crystal & case & functional & remark & result \\
\hline
wet-etch step in which aqueous OH⁻ breaks the Si-Ge bond of the SiGe cluster model Si(GeH$_3$)$_2$F-GeH$_3$ & 3 added explicit waters, c(etchant) = 1 mol/L, along the associative path & PBE0-D3(BJ)/SMD//B3LYP-D4 & this method missed its lab check; no saddle was found, so a constrained structure stands in for it & Gibbs energy of the second transition state relative to the separated reactants (Si-Ge breaks, 25 °C) 0.9 kJ/mol \\
aqueous cleavage of the Si-O bond of Si(CH3)3-OSiH3 (a cluster model of a low-k organosilicate) by acetic acid & 3 added explicit waters, c(etchant) = 1 mol/L, along the associative path & ωB97M-V/SMD//B3LYP-D4 & this method missed its lab check; in ωB97M-V/SMD it lies below a neighboring minimum, so is no barrier from that side & Gibbs energy of the second transition state relative to the separated reactants (Si-O breaks and H transfer, 25 °C) 105.8 kJ/mol \\